Computed values

Compound, Space group, Case, Theory, Remark, net spin moment [μB/atom]
CoCu2Al4, "R-3m, No. 166", -, HISS, -, 0.27
MnFe3Co3Pt, P4mm, -1% biaxial strain in the (001) plane, GGA-PBEsol, not the ground state, 1.90
Co5Ir, P4/mmm, -, r2SCAN+rVV10, -, 1.67
CoAg2Cu, "P4/mmm, No. 123", on the lattice of CoPt2Cu, r2SCAN+SOC, -, 0.46
BaAg2CuF8, "I-4, No. 82", -, r²SCAN, -, 0.08
CaMn2O5, "Pmmn, No. 59", on the lattice of CaV2O5, HSE, -, 0.75
MnRhAs, "P-62m, No. 189", spins up-up-down, r²SCAN, -, 0.43
Cs3MnCl5, "I4/mcm, No. 140", -, GGA-PBEsol, -, 0.56